Compound; Space group; Method; Result
CsLiPuTe3; Cmcm; r2SCAN+rVV10; "occupation n_5p per Cs atom 6.0; Cs 5p-band center vs. VBM (occupied states) -8.08 eV; occupation n_6d per Pu atom 2.5; occupation n_5f per Pu atom 5.2; Pu 5f-band center vs. VBM (occupied states) -1.35 eV; occupation n_5s per Te atom 1.7"
YAuAl4Ge2; #166; r²SCAN; "reflectance at 450 nm 51 %; reflectance at 550 nm 51 %; reflectance at 633 nm 45 %; reflectance at 650 nm 45 %"
C18H14BrNO2S; P-1; r2SCAN with spin–orbit coupling; band gap Eg including spin-orbit coupling (r2SCAN) 3.21 eV
Fr2NaI; P4/mmm; r2SCAN+rVV10; "occupation n_5p per I atom 5.7; normalized first moment of the occupied I 5p projected density of states about EF -4.50 eV"
SrSc4Cu5; #123; r²SCAN; "CIE 1976 lightness 70; CIELAB red-green coordinate a* 6; b* 11; CIELAB chroma C* 12"
FrNpS2; #194; r2SCAN+rVV10; total magnetic moment per atom 0.00 Bohr magnetons per atom
Hf3Ti3CoTe2; #189; r²SCAN; D(EF) 0.63 per eV per atom
PtAu5; #65; r²SCAN; "nearest-neighbour Pt–Au distance 2.79 Å; shortest Au–Au distance 2.84 Å"
LiY6In5; #65; r²SCAN; "small-sphere absorption in water over the 400–700 nm range 16 μm²/μm³; small-sphere absorption in water over the 700–1350 nm range 3.7 μm²/μm³"
Cs2AcF6; #189; r²SCAN; DOS(EF) (with SOC) 0.92 per eV per atom
Pd14ZnBi; #123; r²SCAN; "average QTAIM atomic volume of Pd 15.5 Å3; average QTAIM atomic volume of Zn 11.6 Å3; average QTAIM atomic volume of Bi 17.1 Å3"
Zn2InGa9; #191; r²SCAN; "occupation n_3d per Zn atom 9.9; normalized first moment of the occupied Zn 3d projected density of states about EF -8.13 eV; occupation n_5s per In atom 1.4; normalized first moment of the occupied In 5s projected density of states about EF -4.09 eV; occupation n_5p per In atom 1.4; normalized first moment of the occupied In 5p projected density of states about EF -3.66 eV"
Mg3ZnAl3Ge2; #189; r²SCAN; "position of the reflectivity dip 610 nm; dip reflectance 59 %"
MnAlGe; #8; r²SCAN; "ε1 at 633 nm 6.3; ε2 at 633 nm 25"
Y4RuTe3; Cmmm; r2SCAN+rVV10; "occupation n_5p per Te atom 4.6; normalized first moment of the occupied Te 5p projected density of states about EF -3.84 eV"
Ir2GaB2; #139; r²SCAN; atomic volume 11.4 A^3/atom